Calculated properties

Compound	Space group	Case	Theory	Remark	Result
Ba2 La1 O6 Zr1	C2/m, monoclinic	neutral oxygen vacancy (VO) (3-fold site), 30-atom cell, chemical potentials of the pure elements	HSE06	doubtful: it includes the strain energy of another functional's geometry	energy of formation -1.95 eV
BaCuSn	P4/nmm	-	r2SCAN	-	N(E) within ~0.2 eV of EF 0.575 states/eV per atom
N3 Sc1 Y2	P-3m1, trigonal	-	HSE06	-	calculated largest energy gap near the Fermi level 0.979 eV; calculated E_LUMO − E_HOMO 0.979 eV
K2 O8 Pb1 W2	R-3m, rhombohedral	-	PET-MAD-S 1.6 (machine-learned potential)	-	single-crystal elastic constant C44 6.71 GPa; maximum zone-centre phonon frequency ω_max of the modelled cell 944.0 cm-1; Poisson's ratio (Voigt–Reuss–Hill average) 0.364; polycrystalline longitudinal sound velocity 3.165 km/s; vt (polycrystal) 1.462 km/s; ΘD (elastic) 191.6 K
(110) Al4 Ir1 Ni1 Ru4 surface	P4mm, tetragonal	film thickness 4.1 Å	PBEsol	-	surface energy σ 2.54 J/m2
Al1 Au2 Zr3	Fd-3m, cubic	zinc-on-gold substitution (ZnAu), sublattice concentration 1/8	vdW-DF2	-	calculated E_LUMO − E_HOMO 0.000 eV
ordered Ga₀.₂₅Al₀.₇₅P₀.₂₅Sb₀.₇₅	R3m, rhombohedral	-	PBEsol	-	single-crystal elastic constant C33 115.8 GPa; single-crystal elastic constant C44 27.27 GPa; Poisson's ratio (Voigt–Reuss–Hill average) 0.277; Vickers hardness HV from an empirical formula 4.527 GPa; polycrystalline longitudinal sound velocity 4.794 km/s; vt (polycrystal) 2.664 km/s
Ni1 Si1 Ta1	P-62m, hexagonal	neutral tantalum vacancy (VTa), 27-atom cell, chemical potentials of the pure elements	TM	doubtful: it includes the strain energy of another functional's geometry	energy of formation 2.04 eV